Computed values

crystal & space group & theory & bulk modulus [GPa] \\
\hline
Cu2Ag3Al & P2/m & PET-MAD-S 1.6 (machine-learned potential) & 103 \\
W2MoS5Se & Cm & PET-OMat-S+D3(BJ) (machine-learned potential) & 56 \\
NbWS3Se & P3m1 & PBE+D3(BJ) & 60 \\
TiCrSi2 & Imm2 & GGA-PBEsol & 172 \\